formula	space group	functional	result
YWO4Br	C2/m	r2SCAN	effective electron mass at 20° to the a direction 1.1 mₑ; electron effective mass along b 1.4 mₑ; effective electron mass at 20° to the ab-plane normal 2.2 mₑ
NiZr2S4	Cm	r2SCAN	effective electron mass at 2° to the a direction 0.74 mₑ; effective electron mass at 2° to the ab-plane normal 0.83 mₑ; electron effective mass along b 1.1 mₑ
MgV2O4	Pbcm	r2SCAN+U	c-axis electron effective mass 4.1 mₑ; conduction-band effective mass along a 7.6 mₑ; electron effective mass along b 11 mₑ
ZnN4H8Cl2	C2/m	r2SCAN+rVV10	me* (19° from [101]) 0.52 mₑ; electron effective mass along b 0.55 mₑ; me* (23° from [10−1]) 1.4 mₑ
Cu2BeGeTe4	I-4	r2SCAN+rVV10	effective mass of conduction electrons within the a–b plane 0.22 mₑ; c-axis electron effective mass 0.21 mₑ
BiAl2S4	P4/nnc	r2SCAN	effective mass of conduction electrons within the a–b plane 3.3 mₑ; c-axis electron effective mass 2.1 mₑ
FrTe2O6	R-3m	r2SCAN	effective mass of conduction electrons within the a–b plane 0.70 mₑ; c-axis electron effective mass 0.12 mₑ
Na2TbWO4(PO4)	Ibca	r2SCAN	conduction-band effective mass along a 1.7 mₑ; electron effective mass along b 4.2 mₑ; c-axis electron effective mass 14 mₑ
ordered Ba0.5Ca0.5OHCl	P3m1	r2SCAN	effective mass of conduction electrons within the a–b plane 0.43 mₑ; c-axis electron effective mass 0.48 mₑ
C15H13KN2OS2	P-1	r2SCAN+rVV10	me* (11° from [1−10]) 2.2 mₑ; effective electron mass at 13° to the a direction 8.0 mₑ
2H-silver aluminum oxide	-	r2SCAN	effective mass of conduction electrons within the a–b plane 1.1 mₑ; c-axis electron effective mass 0.27 mₑ
HoAgTe2	P-421m	r2SCAN+rVV10	effective mass of conduction electrons within the a–b plane 0.78 mₑ; c-axis electron effective mass 0.27 mₑ
C2H8Cl6CuNZr	P2_1/c	r2SCAN+rVV10	effective electron mass at 4° to the a direction 7.0 mₑ; electron effective mass along b 9.1 mₑ
Rb2PoCl4	I4/mmm	r2SCAN+rVV10	effective mass of conduction electrons within the a–b plane 0.65 mₑ; c-axis electron effective mass 6.2 mₑ
Cs2SnBr2Cl2	I4/mmm	r2SCAN+rVV10	effective mass of conduction electrons within the a–b plane 0.24 mₑ; c-axis electron effective mass 3.7 mₑ
CaSnN2	I-42d	r2SCAN	effective mass of conduction electrons within the a–b plane 0.32 mₑ; c-axis electron effective mass 0.23 mₑ